Computed values

Task: estimate the r²SCAN+D3(BJ) result for hexagonal barium difluoride.
Answer: conduction-band effective mass 0.60 mₑ